With HSEsol, we obtain for ScYAlN3 (P3m1) a calculated band gap of 1.25 eV.
With GW (G0W0 from PBE), we obtain for lithium fluoride (LiF) (+1.5% uniaxial strain along [001]) a calculated smallest direct gap of 13.42 eV. Experimentally, unstrained LiF (NaCl structure, Fm-3m) has a band gap of 13.6 eV.